Calculated properties

## (100)-oriented HfCoNiSi2 surface (I-4m2), d_slab = 3.7 Å
PBE+rVV10L results
theoretical band gap: 0.00 eV

## MgCd4STe4 (Cm)
MACE-MPA-0 (machine-learned potential) results
bulk modulus: 37 GPa